Calculated properties

cubic Y-Ni-Rh-Sn compound YNiRhSn (F-43m, cubic); DFT-r2SCAN; R(450 nm) 45 %; R(550 nm) 49 %; R(633 nm) 49 %; R(650 nm) 49 %